Calculated properties

Mg4NbS5 (I4/m) / HSE06 / computed electronic band gap: 0.0 eV
Sr2LaTaO6 (R-3), on the lattice of Ba2LaTaO6 / HSE06 / computed E_g^dir: 5.417 eV
Ca2Rh3Ni (R-3m) / PET-OMat-S (machine-learned potential) / bulk modulus: 114 GPa
SrNi2Sb2 (P-3m1) / PBEsol+DMFT / computed electronic band gap: 0.0 eV
MgSe2 (Pnnm) / DD-r²SCANH / computed electronic band gap: 2.3 eV
In2AlNAs2 (P3m1) / LDA / mean density of states in a window of roughly ±0.2 eV centred on E_F: 0.107 states/eV per atom
Zr6Sn2O (P-3m1) / MACE-MPA-0 (machine-learned potential) / V/N: 20 Å^3/atom
TaNb3 (Cmcm) / MACE-MPA-0 (machine-learned potential) (remark: without LO-TO splitting) / highest optical phonon frequency at Γ: 205 cm⁻¹